Computed values

crystal & symmetry & case & functional & result \\
\hline
Y3Ag2Al & P4/mmm & - & GGA-PBEsol & bulk modulus 73 GPa \\
α-anhydrous beryllium sulfate & - & pressure: 4.5 GPa & PBE0@PBE & calculated band gap E_g 10.15 eV \\
trigonal InAl₂AsP₂ & P3m1, no. 156 & - & MS2 & harmonic average of the effective mass of holes over crystal directions 0.302 m_e \\
monoclinic HfVS₂Se₂ & C2/m, no. 12 & - & rVV10 & average volume per atom 21.8 Å³/atom \\